SnPd3Sc in Cmcm by r2SCAN meta-GGA => d_NN(Pd–Sn) 2.72 Å, d_NN(Sc–Pd) 2.73 Å
Ga2Cu3Ba in Cmcm by r2SCAN meta-GGA => d_NN(Cu–Ga) 2.50 Å, d_NN(Ba–Cu) 3.25 Å
IrRh2Mn in I4/mmm by r2SCAN meta-GGA => d_NN(Mn–Ir) 2.69 Å, shortest Rh–Rh distance 2.69 Å
IrAu8 in I4/mmm by r2SCAN meta-GGA => shortest Au–Au distance 2.85 Å, d_NN(Ir–Au) 2.87 Å
Ni6MnMo in P4/mmm by r2SCAN meta-GGA => d_NN(Mo–Ni) 2.51 Å, shortest Ni–Ni distance 2.51 Å, d_NN(Mn–Ni) 2.53 Å
Np3AgTl4O12 in Im-3m by r2SCAN meta-GGA => d_NN(Np–O) 1.87 Å, d_NN(Ag–O) 2.46 Å, d_NN(Tl–O) 3.06 Å
Pd8B2As in C2/m by r2SCAN meta-GGA => d_NN(Pd–B) 2.01 Å, d_NN(Pd–As) 2.54 Å
C2H5Cl3O in Pca2_1 by r2SCAN+rVV10 => d_NN(H–O) 0.99 Å, d_NN(C–H) 1.09 Å, d_NN(C–Cl) 1.77 Å
GaCaGe in C2/m by r2SCAN meta-GGA => d_NN(Ga–Ge) 2.57 Å, d_NN(Ca–Ge) 2.97 Å
CaFe2O7B2 in R32 by r2SCAN+U => d_NN(B–O) 1.37 Å, d_NN(Fe–O) 1.78 Å, d_NN(Ca–O) 2.38 Å
SnCdPt6 in P4/mmm by r2SCAN meta-GGA => shortest Pt–Pt distance 2.82 Å, d_NN(Pt–Cd) 2.83 Å, d_NN(Pt–Sn) 2.83 Å
Sr2Pt3ZnSi4 in P-4m2 by r2SCAN meta-GGA => d_NN(Pt–Si) 2.45 Å, d_NN(Zn–Si) 2.53 Å, d_NN(Sr–Si) 3.24 Å
YbFrCl3 in Pm-3m by r2SCAN+rVV10 => d_NN(Yb–Cl) 2.69 Å, d_NN(Fr–Cl) 3.81 Å
SnRbSeS2 in P-1 by r2SCAN+rVV10 => shortest Se–Se distance 2.38 Å, d_NN(Sn–S) 2.41 Å, d_NN(Rb–S) 3.35 Å
Pt3PdSr2Ge4 in P-4m2 by r2SCAN meta-GGA => d_NN(Pt–Ge) 2.53 Å, d_NN(Pd–Ge) 2.54 Å, d_NN(Sr–Ge) 3.32 Å
Al4InTe7 in Pmn2_1 by r2SCAN+rVV10 => d_NN(Al–Te) 2.60 Å, d_NN(In–Te) 2.93 Å